{"formula": "NbCl5 on the (101) face of low-cristobalite SiO2 bearing 4.9 single silanol groups per nm²", "case": "intact molecule, surface coverage 0.61 nm^-2", "xc": "r2SCAN+rVV10", "d_min(Nb_ads-O_surf) [angstrom]": 2.31, "min. d(H···Cl), H-bond with surface O-H as the donor [angstrom]": 2.40, "largest change in Nb-Cl bond length on adsorption [angstrom]": 0.088}